Calculated properties

Within PBEsol + Kubo-Greenwood, a random distribution of In on the Al sublattice of NiAl (space group #221) (50% of Al sites, equivalent to 25.0 per 100 total lattice sites, no thermal vibrations, isotropic average) (remark: over 15% unsure, as the sampled cells differ; the extrapolation to zero broadening is over 20% unsure) is found to have a ρ<sub>res</sub> of 7.3 uOhm cm and a residual resistivity per unit defect concentration of 0.29 μΩ cm per % of sites.
Within LDA + Kubo-Greenwood on PBEsol geometries, a random distribution of I on the Ru sublattice of Ru (space group #194) (c = 3.1/100 per lattice site, no phonons, direction-averaged) is found to have a ρ<sub>res</sub> of 30.7 uOhm cm and a residual resistivity per unit defect concentration of 9.8 μΩ cm per % of sites.
Within PBEsol + Kubo-Greenwood, a random distribution of Zr on the Mo sublattice of Mo (space group #229) (c = 6.0/100 per lattice site, no phonons, direction-averaged) is found to have a ρ<sub>res</sub> of 6.1 uOhm cm and a residual resistivity per unit defect concentration of 1.0 μΩ cm per % of sites.
Within PBEsol + Kubo-Greenwood, a random distribution of Cu on the Rh sublattice of Rh (space group #225) (c = 5.8/100 per lattice site, no phonons, direction-averaged) is found to have a ρ<sub>res</sub> of 14.3 uOhm cm and a residual resistivity per unit defect concentration of 2.5 μΩ cm per % of sites.
Within LDA + Kubo-Greenwood on PBEsol geometries, a random distribution of S on the W sublattice of W (space group #229) (c = 6.0/100 per lattice site, no phonons, direction-averaged) (remark: spin-orbit coupling, which is left out, would probably raise it; not fully relaxed) is found to have a ρ<sub>res</sub> of 64.8 uOhm cm and a residual resistivity per unit defect concentration of 11 μΩ cm per % of sites.
Within r2SCAN + Kubo-Greenwood on PBEsol geometries, randomly placed Mg atoms on Cu sites in Cu (space group Fm-3m) (25.0 per 100 lattice sites, atoms at rest, averaged over directions) (remark: the lattice partly rebuilt itself on relaxing; a cell changed shape, which a film might not allow) is found to have a ρ<sub>res</sub> of 11.5 uOhm cm and a residual resistivity per unit defect concentration of 0.46 μΩ cm per % of sites.